Calculated properties

- BiTlCs₂Br₆ [Fm3̄m], (001) biaxial strain, ε = -0.75%: DFT (PBE) elastic strain energy 0.629 meV atom⁻¹, ⟨σ∥⟩ (tension positive) -0.280 GPa